First-principles data

Formula; Symmetry; Case; Method; Result
BaCu3S3; No. 223; Cu(S)⁰ center, 28-atom supercell; r2SCAN meta-GGA; DOS within ~0.4 eV of EF 0.300 states/eV per atom
ordered InAs0.2Sb0.8; No. 82; (100)-oriented surface, slab thickness = 20.3 Å; GAM; IP 4.18 eV
Y2TaPd9; P4/mmm; neutral Pd vacancy (site 4 of 4), 24-atom cell, from the pure elements; MACE-MPA-0 (machine-learned potential); formation energy E_f 1.97 eV
ordered In0.75Ga0.25As; No. 38; Ge(In) center (site 2 of 4), 1 of 12 replaced; r2SCAN meta-GGA; "lattice parameter a 4.238 angstrom; lattice parameter b 16.93 angstrom; lattice parameter c 11.99 angstrom; average distance from the dopant site to its 4 nearest neighbors 2.519 angstrom; atomic volume change ΔΩ/Ω0 -0.363 %"